compound	system	method	remark	Fermi-level-independent charge state in the band gap of amorphous InGaZnO4 [e]
an O vacancy near the interface of amorphous SiO2 on amorphous InGaZnO4 (model 2)	0.5 Å into the amorphous InGaZnO4 from interface 2	HISS	one site in one model; shallow levels aren't counted; the defect moves or rebonds away from this site; a lower structure may be missing	2